Simulation summary

C₃H₆AgClN₄ (Pnma, #62) by r²SCAN+rVV10 → shear modulus of elasticity 8.5 GPa, E 22.2 GPa, Poisson ratio (ν) 0.30, density 2.50 g/cm3, modulus of hydrostatic compression 17.2 GPa, universal anisotropy index (5G_V/GR + KV/KR − 6) 4.1
pyrochlore Hf₂Eu₂O₇ by r2SCAN → shear modulus of elasticity 96.7 GPa, E 244 GPa, Poisson ratio (ν) 0.26, density 8.70 g/cm3, modulus of hydrostatic compression 170 GPa, universal anisotropy index (5G_V/GR + KV/KR − 6) 0.00
PdF2 (Pa-3) by r2SCAN → shear modulus of elasticity 35.1 GPa, E 95.7 GPa, Poisson ratio (ν) 0.36, density 6.33 g/cm3, modulus of hydrostatic compression 117 GPa, universal anisotropy index (5G_V/GR + KV/KR − 6) 0.54; vs measured: PdF2 (tetragonal, P42/mnm): density 5.8 g/cm³
Ag₂Cu (I4/mmm, #139) by r2SCAN → shear modulus of elasticity 30.7 GPa, E 84.5 GPa, Poisson ratio (ν) 0.38, density 10.1 g/cm3, modulus of hydrostatic compression 115 GPa, universal anisotropy index (5G_V/GR + KV/KR − 6) 2.4